At the r2SCAN+rVV10 level, Bi$_{2}$O$_{4}$Sr in C2/m (orbitals: Bi O Sr) shows a calculated ΔE (lowest direct gap − fundamental gap, free-standing 1L) of 0.13 eV, a monolayer ionization potential of 4.89 eV, a vacuum-level shift from one side of a freestanding layer to the other of 0.00 eV, a calculated ΔE$_{g}$ (free-standing 1L − bulk) of 0.53 eV and an isolated-layer net areal moment density m/A of 0 μB per nm².

According to r2SCAN+D4, Bi$_{2}$O$_{3}$ in P2/c (orbitals: Bi O) has a calculated ΔE (lowest direct gap − fundamental gap, free-standing 1L) of 0.07 eV, a monolayer ionization potential of 4.89 eV, a vacuum-level shift from one side of a freestanding layer to the other of 0.00 eV, a calculated ΔE$_{g}$ (free-standing 1L − bulk) of 0.92 eV and an isolated-layer net areal moment density m/A of 0 μB per nm².